anatase (TiO2), point defect Ta_Ti, site fraction 1/10
functional: PET-OMat-S (machine-learned potential)
substitutional energy: 0.41 eV

NbSnS2Se2 (P2/m, monoclinic), point defect P_S, site fraction 1/8
functional: MACE-MPA-0 (machine-learned potential)
remark: doubtful: it includes the strain energy of another functional's geometry
substitutional energy: 1.34 eV

Heusler Co2MnGa (Fm-3m), (110) surface, 8.1 Å film
functional: GGA-PBE
E_vac − EF: 4.70 eV

Bi2SSe2 (R-3m, rhombohedral), ultrathin sheet, 1 monolayer
functional: PBE+D3
IP: 6.15 eV

InTe (P6_3/mmc, hexagonal), (10-10)-oriented surface, 11.2 Å thick layer
functional: MACE-MPA-0 (machine-learned potential)
surface energy: 0.17 J/m2

PTaC2 (R3m, rhombohedral), (11-20)-oriented surface, 6.1 Å thick layer
functional: r2SCAN+SOC
remark: doubtful: it includes the strain energy of another functional's geometry
surface energy: 1.28 J/m2

CdInAlO4 (R3m, rhombohedral)
functional: GGA-PBE
formation energy: -1.87 eV atom⁻¹

IrPt, thin film exposing the (010) face, around 8 Å in thickness
functional: LDA (VWN)
DOS within ~0.2 eV of EF: 1.357 states/eV per atom

CoCuAl2 (Pmn2_1, orthorhombic)
functional: EAM (force field)
remark: doubtful: it relaxed to a cell whose proportions differ from the given one's by over 8%; without LO-TO splitting
highest optical phonon frequency at Γ: 319 1/cm

ordered Ga0.4Al0.6P0.4As0.6 (R3m, rhombohedral), (11-20)-oriented surface, 4.0 Å thick layer
functional: GGA-PBEsol
calculated direct band gap: 1.990 eV

Ga2AlP2As (Cm, monoclinic)
functional: HSE06
calculated band gap: 2.14 eV

Nb3CN2 (Immm)
functional: GGA-PBE
volume per atom: 11.0 Å^3/atom